CrCo2Si (Fm-3m); SevenNet-l3i5 (machine-learned potential); enthalpy of formation: -0.35 eV per atom